First-principles data

PBEsol on HSE06 geometries predicts that Fe on Al's site in alpha-Al2O3 (R-3c) (charge -1, spin 2, about C1 symmetry, nucleus: O with 3 Al at 1.82 to 1.94 Å and 1 Fe at 1.95 Å, 1.95 Å from the atom with the most spin) has a ¹⁷O Fermi contact term of -9.14 MHz, a uniaxial hyperfine constant b of the oxygen-17 nucleus (A∥ = a + 2b) of -1.90 MHz, a ¹⁷O nuclear quadrupole coupling e²Qq/h of 1.91 MHz and an atomic spin population (Voronoi partitioning) of 0.099 electrons. PBEsol on HSE06 geometries gives Li at an interstitial site in alpha-quartz silica (charge 0, spin 1/2, about C1 symmetry, nucleus: O with 2 Si at 1.61 to 1.63 Å, 3.29 Å from the atom with the most spin) (remark: this charge is never the stable one; its structure isn't quite that of the measured centre) a ¹⁷O Fermi contact term of -19.4 MHz, a uniaxial hyperfine constant b of the oxygen-17 nucleus (A∥ = a + 2b) of -1.95 MHz, a ¹⁷O nuclear quadrupole coupling e²Qq/h of -5.25 MHz and an atomic spin population (Voronoi partitioning) of 0.028 electrons.